First-principles data

Within DFT-r2SCAN, Si at the Σ7 symmetric tilt GB with (321) boundary plane and [-111] rotation axis in fcc Cu (one solute atom per 0.96 nm²) (remark: only its sign was checked against measurements) is found to have a change in Griffith work of interfacial separation per solute atom (Rice-Wang, negative if embrittling), solute at the energetically preferred site on either fracture surface of -0.02 eV and a change in ideal work of separation per area, solute in its most stable free-surface site on either side of 0.00 J m⁻².
An In atom (bonded to 6 O; 3.61 Å from the defect) at an O vacancy (charge +2; the missing O was bonded to 1 In, 1 Ga and 2 Zn; nearest metals Zn at 2.2 Å, Ga at 2.3 Å, Zn at 2.4 Å, In at 2.6 Å and Zn at 3.4 Å) in amorphous In-Ga-Zn oxide (In:Ga:Zn = 2:1:3) was studied in HSE06 on r2SCAN geometries (remark: such values missed their lab check, which had only other elements; a learned potential made the glass), where its C_Q (e²qQ/h) of ¹¹⁵In equals -260 MHz.